First-principles data

| crystal | symmetry | case | functional | remark | result |
|---|---|---|---|---|---|
| Lu3PbC | Pm-3m | on the lattice of Lu3SnC | GGA-PBEsol | - | Poisson's ratio ν<sub>H</sub> in the Hill approximation 0.203; polycrystalline longitudinal sound velocity 4.055 km/s; polycrystalline transverse sound velocity 2.476 km/s; Θ<sub>D</sub> (elastic) 296.8 K |
| Ag4BaAs2 | R-3m | - | GGA-PBEsol | - | formation enthalpy -0.33 eV/atom |
| C12H6N2O2S2 | P21/c | at 2 GPa | r2SCAN+D3(BJ) | - | calculated band gap 1.03 eV |
| C6H18Si2S | C2/c | - | PBE0 | - | calculated band gap 6.67 eV |
| cubic O6 Rb2 Ru1 Sc1 | Fm-3m | - | r²SCAN | - | cell volume per atom 13.2 Å3/atom |
| As<sub>4</sub>Al<sub>2</sub>NSb<sub>5</sub> | Pm | - | MACE-MPA-0 (machine-learned potential) | doubtful: it relaxed to a cell whose proportions differ from the given one's by over 8% | formation enthalpy 0.25 eV/atom |
| TaWN<sub>2</sub> | P-6m2 | -3.6% (0001) biaxial strain | optB88-vdW | - | cell volume per atom 10.2 Å3/atom |
| Pb<sub>2</sub>Cd<sub>4</sub>SSe<sub>5</sub> | P3m1 | - | GGA-PBEsol | - | cell volume per atom 30.2 Å3/atom |
| MnFe5Ga4 | P4/mmm | - | GGA-PBEsol | - | formation enthalpy -0.10 eV/atom |
| Cd<sub>4</sub>MgHgSe<sub>4</sub>Te<sub>2</sub> | Pmm2 | at 3 GPa | optB88-vdW | - | cell volume per atom 30.0 Å3/atom |
| CdZn<sub>2</sub>Se<sub>3</sub> | P3m1 | - | GGA-PBEsol | - | VRH shear modulus G 22.43 GPa; E<sub>VRH</sub> 59.74 GPa; elastic constant C<sub>11</sub> 92.32 GPa; elastic constant C<sub>12</sub> 41.96 GPa; elastic constant C<sub>13</sub> 39.04 GPa |
| Fe<sub>2</sub>Te | C2/m | - | GGA-PBEsol | - | spin polarisation near the Fermi level -30.69 %; maximum atom-resolved spin moment 2.295 μ_B |
| W4Ru3Al | Pmmm | - | MACE-MPA-0 (machine-learned potential) | without LO-TO splitting | ω<sub>max</sub>(Γ) 287 1/cm |
| NpRh<sub>2</sub>Ge<sub>2</sub> | I4/mmm | - | GGA-PBEsol | - | average DOS within approximately ±0.2 eV of the Fermi level 1.828 states/eV per atom; spin polarisation near the Fermi level 75.10 %; maximum atom-resolved spin moment 3.631 μ_B |
| W<sub>2</sub>Mo<sub>2</sub>CrN<sub>5</sub> | P3m1 | at 5 GPa | r²SCAN | - | relative volume variation -1.295 % |
| Cs<sub>3</sub>InBr<sub>6</sub> | Fm-3m | - | r²SCAN | - | cell volume per atom 44.0 Å3/atom |